Simulation summary

With LAK on r²SCAN geometries, we obtain for an In atom (neighbours O at 2.07, 2.10, 2.10, 2.24 and 2.33 Å; nearest metal Zn at 3.06 Å; 4.61 Å from the defect) at an O vacancy (charge +1; the missing O was bonded to 2 Ga and 1 Zn; nearest metals Ga at 1.6 Å, Zn at 1.8 Å, Ga at 2.0 Å, Ga at 3.3 Å and Ga at 3.4 Å) in amorphous In-Ga-Zn oxide (In:Ga:Zn = 1:1:4) (remark: not checked against measurements; a learned potential made the glass; it may ionize in a larger cell; the isotropic part lacks core polarization; this form is never the stable one in HSE06) an isotropic hyperfine parameter a for In-115 of 297 MHz, a smallest-magnitude eigenvalue of the In-115 hyperfine matrix of 292 MHz, an A_mid(¹¹⁵In) (hyperfine principal value of intermediate magnitude) of 293 MHz and a ¹¹⁵In HFCC (largest-magnitude principal component) of 308 MHz.